Simulation summary

BNi6Sn2 in Fm-3m, neutral vacancy on the nickel sublattice, 36-atom supercell
functional: DFT (PBEsol)
mean density of states in a window of roughly ±0.4 eV centred on E_F: 0.582 states/eV per atom

Cd8Se7Te in Pm, neutral native selenium interstitial, 32-atom supercell
functional: r2SCAN meta-GGA
computed width of the largest electronic gap close to E_F: 0.778 eV
computed energy gap between occupied and unoccupied states: 0.778 eV

Cd4Hg4S5Te3 in Pm, neutral vacancy on the mercury sublattice (site 2 of 4), pure-element reservoirs, 32-atom supercell
functional: r2SCAN+D4
remark: doubtful
formation energy: 1.40 eV

BaGePd2 in R-3m, (11-20) facet, film 8.7 angstroms in thickness
functional: HSE06 hybrid DFT
WF: 3.15 eV

IrPtSi2Y in P4/nmm
functional: r2SCAN+D3(BJ)-ATM
mean density of states in a window of roughly ±0.2 eV centred on E_F: 0.289 states/eV per atom

RhTeBr in P21/m, sheet, 4 layers
functional: rVV10
remark: doubtful: the gap is so narrow that the bands may be inverted
conduction-band effective mass: 0.29 m_e

Mo3Nb in Fm-3m, (110) facet, film 11.2 angstroms in thickness
functional: r2SCAN+D3(BJ)-ATM
WF: 4.49 eV

OY4 in Pm-3m, substitutional fluorine impurity at the oxygen site, substituted fraction x = 1/8
functional: vdW-DF
remark: doubtful: it includes the strain energy of another functional's geometry
ΔE_sub: 0.57 eV

PdRh2Se4 in I41/amd, neutral Pd vacancy, 28-atom cell
functional: DFT (PBEsol)
mean density of states in a window of roughly ±0.4 eV centred on E_F: 0.534 states/eV per atom

PdTe2 in P-3m1
functional: r2SCAN+rVV10
mean density of states in a window of roughly ±0.4 eV centred on E_F: 0.429 states/eV per atom

Cs2F6Hg in Fm-3m, (110) facet, film 6.4 angstroms in thickness
functional: r2SCAN+SOC
remark: doubtful: so small a gap may close between the k-points
computed energy gap: 0.02 eV

CsMnBr3 in P63/mmc, (10-10) surface, 19.6 Å film
functional: r2SCAN+rVV10
remark: not the ground state
highest spin moment of any atom: 4.607 Bohr magnetons